We ran CCSD(T)//ωB97X-D3(BJ) on the electron-induced heterolysis Pb(OH)₂ → Pb(OH)⁺ + OH⁻ in the gas phase (remark: not checked against measurements) and found that its thermochemical threshold energy at 0 K is 8.64 eV.